Simulation summary

## LuS(100) on Ga2Se3(010)
r2SCAN+rVV10 results
shortest distance across: 2.79 Å
interface dipole: -1.57 eV

## AgInSe2(101)/Ba2ZnN2(110) junction
r2SCAN+rVV10 with HSE06 band edges results
valence offset (film less substrate): -0.0529 eV
conduction offset (film less substrate): -0.354 eV